Computed values

Q: What does PBE+D3(BJ) give for an Al_Mo center in 2H-MoSe2 (+3% biaxial strain in the (0001) plane, 1/8 doping)?
A: The substitution energy E_sub is 2.55 eV.

Task: estimate the PBE result for a neutral O vacancy (next to 1 Al and 1 Cu) in Cu3In2AlO6 in C2/m (36-atom cell).
Answer: displacement d_max of the most displaced host atom 0.365 Å